DFT results

1. ordered Cd0.25Zn0.75Se0.5Te0.5 (Cm), +1.2% (001) biaxial strain: HSE lowest optical phonon at the zone centre (negative if imaginary) 41.85 cm⁻¹